Simulation summary

| compound | symmetry | method | states at the Fermi level per eV per atom of its element (Ca 3d) | states at the Fermi level per eV per atom of its element (Pu 6d) | states at the Fermi level per eV per atom of its element (Pu 5f) | states at the Fermi level per eV per atom of its element (Te 5s) | states at the Fermi level per eV per atom of its element (Te 5p) |
|---|---|---|---|---|---|---|---|
| tetragonal PuCa4Te5 | I4/mmm | r2SCAN+rVV10 | 0.065 | 0.27 | 1.04 | 0.001 | 0.020 |